Computed values

## Rb₂Sn₂O₃ (space group P2₁, No. 4)
r2SCAN+rVV10 results
net spin moment: 0.00 Bohr magnetons per atom

## perovskite KMgF₃, anion: F
r2SCAN+rVV10 results
ΔE_hydrolysis (to HF): 0.67 eV per H₂O

## aluminum-doped 4H-SiC with a doping concentration of 10^19.65 cm⁻³, annealed at 1200 °C after growth at 1550 °C, an anion share of 0.5 and a hydrogen pressure of 10^−1 bar
VASP (PBEsol with hybrid band edges) results
remark: hydrogen from H2 or its compound with the anion, whichever gives it the lower chemical potential
log₁₀(p/cm⁻³): 16.73
log10 of the compensating charge concentration in cm⁻³: 17.8
solid solubility as log10(atoms/cm³): 19.24
chemical-potential supersaturation: 0.245 eV

## Pb₇PtI₁₆ (space group P1̄, No. 2), no spin
rev-vdW-DF2 results
V/N: 41.6 Å3/atom

## BAs grown in a hydrogen ambient (10^−1 bar, 900 °C, anion share 0.5) with Be at a doping level of 10^19.78 cm⁻³ and given a post-growth anneal at 700 °C
HSE (25% exact exchange, 33% in cubic BN) defect energies in mass action results
log₁₀(p/cm⁻³): 19.78
solid solubility as log10(atoms/cm³): 19.02
chemical-potential supersaturation: 0.365 eV

## Na2MgPb (space group P63/mmc)
r²SCAN results
mass density: 4.05 g/cm³
energy relative to competing phases: -32 meV atom⁻¹
cohesive energy of the solid: 1.92 eV atom⁻¹
density of states at the Fermi level: 0.02 per eV per atom

## Os(0001) (T = 400 °C, p = 100 Pa)
RPBE results
remark: counted from water less hydrogen
energy of O*: -0.02 eV

## AgBiCl₆ (space group C2, No. 5), (001) surface plane
vdW-DF3-opt2 results
ionization energy: 7.59 eV